Computed values

## enargite-type Cu3PSe4(010) deposited on trigonal HfS2(0001)
r²SCAN+rVV10 with HSE06 band edges results
E_v(Cu3PSe4) - E_v(HfS2): 1.07 eV
E_c(Cu3PSe4) - E_c(HfS2): 0.293 eV

## rhombohedral KLaTe2(01-12) deposited on cubic Ge(100)
r²SCAN+rVV10 with HSE06 band edges results
E_v(KLaTe2) - E_v(Ge): -1.41 eV
E_c(KLaTe2) - E_c(Ge): -0.117 eV

## cubic ZrO2(111) deposited on tetragonal ZnF2(100)
r²SCAN+rVV10 with HSE06 band edges results
E_v(ZrO2) - E_v(ZnF2): 1.86 eV
E_c(ZrO2) - E_c(ZnF2): 0.699 eV

## I4mm BaSrTi2O6(100) [perovskite (110)] on P31c Si3N4(10-10)
r²SCAN+rVV10 with HSE06 band edges results
E_v(BaSrTi2O6) - E_v(Si3N4): -1.67 eV
E_c(BaSrTi2O6) - E_c(Si3N4): -4.50 eV

## cubic SnTe(110) deposited on tetragonal Pr2O2Te(103)
r²SCAN+rVV10 with HSE06 band edges results
remark: 4f levels left out
E_v(SnTe) - E_v(Pr2O2Te): 0.921 eV
E_c(SnTe) - E_c(Pr2O2Te): -1.07 eV

## rhombohedral CdCN2(01-12) deposited on cubic Ar(100)
r²SCAN+rVV10 with HSE06 band edges results
E_v(CdCN2) - E_v(Ar): 5.30 eV
E_c(CdCN2) - E_c(Ar): -1.51 eV

## hexagonal AgCoO2(10-10) deposited on tetragonal CuGaSe2(101)
r²SCAN+rVV10 with HSE06 band edges results
E_v(AgCoO2) - E_v(CuGaSe2): -1.45 eV
E_c(AgCoO2) - E_c(CuGaSe2): -0.0138 eV

## tetragonal Sr3SiO5(110) deposited on monoclinic TaON(100)
r²SCAN+rVV10 with HSE06 band edges results
E_v(Sr3SiO5) - E_v(TaON): 0.510 eV
E_c(Sr3SiO5) - E_c(TaON): 3.04 eV

## α-GaGeTe(0001) deposited on orthorhombic SrGd2O4(001)
r²SCAN+rVV10 with HSE06 band edges results
remark: 4f levels left out
E_v(GaGeTe) - E_v(SrGd2O4): 1.63 eV
E_c(GaGeTe) - E_c(SrGd2O4): -2.65 eV

## cubic CsPbF3(100) deposited on tetragonal SnO2(100)
r²SCAN+rVV10 with HSE06 band edges results
E_v(CsPbF3) - E_v(SnO2): 0.918 eV
E_c(CsPbF3) - E_c(SnO2): 0.826 eV

## R-3m TlSbTe2(0001) on P63/mmc WSe2(0001)
r²SCAN+rVV10 with HSE06 band edges results
E_v(TlSbTe2) - E_v(WSe2): 1.12 eV
E_c(TlSbTe2) - E_c(WSe2): -0.181 eV

## cubic GeTe(111) deposited on trigonal Se(10-10)
r²SCAN+rVV10 with HSE06 band edges results
E_v(GeTe) - E_v(Se): 1.07 eV
E_c(GeTe) - E_c(Se): -0.220 eV

## cubic GaSb(110) deposited on tetragonal SnO2(110)
r²SCAN+rVV10 with HSE06 band edges results
E_v(GaSb) - E_v(SnO2): 3.07 eV
E_c(GaSb) - E_c(SnO2): 0.834 eV

## Fm-3m Cs2ZrCl6(100) on Fm-3m ScN(100)
r²SCAN+rVV10 with HSE06 band edges results
E_v(Cs2ZrCl6) - E_v(ScN): -3.13 eV
E_c(Cs2ZrCl6) - E_c(ScN): 0.872 eV

## Cmcm Ta3N5(001) on Pnnm InS(100)
r²SCAN+rVV10 with HSE06 band edges results
E_v(Ta3N5) - E_v(InS): 0.250 eV
E_c(Ta3N5) - E_c(InS): 0.598 eV

## trigonal CdAs2O6(10-12) deposited on orthorhombic Mg2SiO4(010)
r²SCAN+rVV10 with HSE06 band edges results
E_v(CdAs2O6) - E_v(Mg2SiO4): -0.111 eV
E_c(CdAs2O6) - E_c(Mg2SiO4): -2.67 eV